| Formula | System | Functional | Remark | ΔEB(In 3d) w.r.t. perfect bulk (initial-state approx., 1 atom, 2.2 Å from defect center) [eV] | Initial-state ΔEB(In 3d), defective minus perfect crystal, for a single atom 2.4 Å from the defect centre (lower signed value of 2 site types there) [eV] | In 3d BE shift vs. defect-free bulk in the initial-state approximation (single atom 2.4 Å from the defect centre, higher-valued of 2 environments at this distance) [eV] | ΔEB(In 3d) w.r.t. perfect bulk (initial-state approx., 1 atom, 3.0 Å from defect center) [eV] | ΔEB(In 3d) w.r.t. perfect bulk (initial-state approx., 1 atom, 3.4 Å from defect center) [eV] | ΔEB(In 3d) w.r.t. perfect bulk (initial-state approx., 1 atom, 4.5 Å from defect center) [eV] |
|---|---|---|---|---|---|---|---|---|---|
| cubic indium(III) oxide | complex formed by a C atom occupying an O lattice site and the H interstitial, charge state +1 | r²SCAN | such values missed their lab check, which had only other elements | 0.28 | 0.29 | 0.58 | 0.70 | 0.35 | 0.64 |